Computed values

[PBE0-D3(BJ)] gas-phase reaction Pt(CO)3(PEt3) → Pt(CO)2(PEt3) + CO: R(Pt-C_LG) in the reactant, LG = leaving group = 1.924 Å, Σ(Wiberg-Mayer bond orders) to the leaving ligand = 0.76, relaxed force constant (1/compliance constant) of the scissile bond = 255 N/m, total Bader charge of the departing ligand in the reactant complex = -0.16 e, vertical electronic dissociation energy (unrelaxed fragments) = 186 kJ/mol